When wurtzite ZnO with Mg on 16.7% of the cation sites (stress-free, one quasi-random Zn40Mg8O48 cell, uniform polarization reversal through the layered hexagonal structure) is calculated with HSE06 on r2SCAN+rVV10 geometries, the calculated E_g (at the transition state) is 3.02 eV.
We ran harmonic transition-state theory on r2SCAN+rVV10//rev-vdW-DF2 on the reaction Ir(CH2CHCHCH2)(Cp)* → Ir(CH2CHCCH2)(Cp)* + H* on Ir(211) (remark: the same calculation in rev-vdW-DF2 missed its lab check on barriers; the barrier may be far too high, as the path may not begin at the reactant's lowest pose) and found that its lg(k_fwd/s⁻¹) at 200 °C is 7.4, its lg(k_fwd/s⁻¹) at 300 °C is 8.5, its lg(k_fwd/s⁻¹) at 400 °C is 9.2, its base-10 logarithm of the per-site reverse rate constant in s⁻¹ at 300 °C and unit coverages is -4.3 and its log10 of the probability of reaction per surface impingement from the gas at 300 °C is 0.0.